InGaZnO4 in the amorphous phase, Ga atom (bonded to 4 O; to 5 O without the defect; 2.70 Å from the defect) at an O vacancy holding two H (charge +2; as one H on metal and a hydroxyl; the missing O was bonded to 1 Ga and 3 Zn; nearest metals Zn at 1.8 Å, Zn at 1.9 Å, Zn at 2.7 Å, Ga at 3.1 Å and In at 3.4 Å) / LAK on r²SCAN geometries (remark: such values missed their lab check; a learned potential made the glass) / ⁷¹Ga QCC (C_Q) -19.3 MHz